DFT results

Crystal & Symmetry & Case & Functional & Remark & Result \\
\hline
surface dissociation step TiI₄* + * → TiI₃* + I* on Si/Ti-terminated Ti₅Si₃(0001) & - & - & harmonic transition-state theory on optB88-vdW//rev-vdW-DF2 & the same calculation in rev-vdW-DF2 missed its lab check on barriers; the program warned about an electronic state; it probably has a faster way to split; no saddle, as the path falls straight to the products; further bonds break past the saddle & log10 of the forward rate constant in s⁻¹ (200 °C) 13.0; log10 of the forward rate constant in s⁻¹ (300 °C) 12.9; log10 of the forward rate constant in s⁻¹ (400 °C) 12.8; log10 of the backward rate constant in s⁻¹ (300 °C, per site at unit coverages) -6.0 \\
interstitial H atom in the vicinity of the a-La$_{2}$O$_{3}$/a-SiO$_{2}$ interface & - & 4.2 Å into the amorphous SiO2 from interface 1, bonded to 1 O at charge +1, bonded to 1 Si at charge -1 & HSE06 hybrid DFT & one site in one model; its depth differs with its charge & net spin moment (charge state +1) 0.00 μB; length of the H atom's shortest bond, to O (charge state +1) 0.956 Å; intrinsic atomic orbital (IAO) charge of the H atom (charge state +1) 0.43 e \\
β-gallium(III) oxide & C2/m, monoclinic & C$_{\mathrm{i}}$, charge +1, spin 1/2, about C1 symmetry, nucleus: O with 1 C at 1.34 Å and 2 Ga at 1.93 to 2.05 Å, 1.34 Å from the atom with the most spin & r²SCAN on HSE06 geometries & this charge is never the stable one & net spin on the atom (in its Voronoi cell) 0.073 electrons \\
the reaction Ni(dmap)2* → Ni(dmap)* + dmap* on Ni/Si-terminated NiSi(111) precovered with 5.2 Cl per nm² & - & 1.54 nm² cell, dmap: 1-dimethylamino-2-propoxide & optB88-vdW//rev-vdW-DF2 & the same calculation in rev-vdW-DF2 missed its lab check on clean surfaces' barriers; the layer rearranges into a higher form than its reference, and a lower one may exist; the search may have missed a lower arrangement of the layer; a lower path may have been missed & activation barrier from the adsorbed reactant 0.35 eV; energy of the transition state relative to the gas-phase reactant -2.62 eV \\